{"formula": "Bi2Sb2SeTe5", "sg": "Cm", "case": "neutral bismuth vacancy (V_Bi) (site 2 of 2), 30-atom cell", "xc": "r2SCAN+D3(BJ)", "average displacement of first-nearest-neighbor atoms away from the defect site [Å]": -0.040, "greatest distance moved by any host atom [Å]": 0.361}
{"formula": "P", "case": "sheet", "xc": "r2SCAN+rVV10", "VBM depth below vacuum [eV]": 6.4}